Computed values

Formula; Space group; lab value; Theory; Result
tetragonal Au2CaO4; I41/a; -; TASK; computed band gap 2.17 eV
BeTe; F-43m; band gap = 2.8 eV (zinc blende, 300 K, indirect, optical reflection); G0W0 with spin-orbit coupling; computed band gap 2.80 eV
Hf3Ti2Al3; R-3m; -; r2SCAN; "shear modulus 47 GPa; Young's modulus 123 GPa"
CuMnVO4; Cmcm; -; HSE06; computed band gap 2.68 eV